| crystal | symmetry | method | ΔH_f [eV/atom] |
|---|---|---|---|
| IrNiGe2 | P21/m | r²SCAN | -0.32 |
| Pt6BaB4 | P-3m1 | r²SCAN | -0.50 |
| ErNd5S8 | I-4 | r2SCAN+rVV10 | -2.35 |
| Hf6GaN3 | P21/m | r²SCAN | -1.26 |